Simulation summary

K2Cd2SnP in P4/nmm; r2SCAN meta-GGA; magnetic moment per atom 0.00 μB/atom
AgBiHgI6 in R3; r²SCAN+rVV10; magnetic moment per atom 0.00 μB/atom
Rb2BaTa2O7 in I4/mmm; r2SCAN meta-GGA; magnetic moment per atom 0.00 μB/atom
Lu2SnI2 in P-3m1; optB86b-vdW; magnetic moment per atom 0.00 μB/atom
Cs2Pb2O3 in R-3m; HSE06 hybrid DFT; magnetic moment per atom 0.00 μB/atom
Li2PdTe in P63/mmc; r²SCAN+rVV10; magnetic moment per atom 0.00 μB/atom
CaCd3Ge4P8 in P-4; r2SCAN meta-GGA; magnetic moment per atom 0.00 μB/atom
ditellurium chloride in Pnma; r²SCAN+rVV10; magnetic moment per atom 0.00 μB/atom
BeCO3 in P21; r²SCAN+rVV10; magnetic moment per atom 0.00 μB/atom
Ca2Pt in Fm-3m; r2SCAN meta-GGA; magnetic moment per atom 0.00 μB/atom
SrCaBeN2 in P4/mmm; r2SCAN meta-GGA; magnetic moment per atom 0.00 μB/atom
Cs3PdC2 in P6322; r2SCAN meta-GGA; magnetic moment per atom 0.00 μB/atom